Computed values

| Compound | Space group | Method | Remark | Energy of mixing from GeSbTe3 and GePTe3 in the P21/m structure [meV/atom] |
|---|---|---|---|---|
| Ge2SbPTe6 | #6 | MS-B86bl | doubtful: it includes the strain energy of another functional's geometry | 13.48 |